Simulation summary

Ag2 Er1 Gd1 S4 in Cmm2, orthorhombic by r²SCAN => total magnetic moment without the Er 4f contribution 0.00 μB per formula unit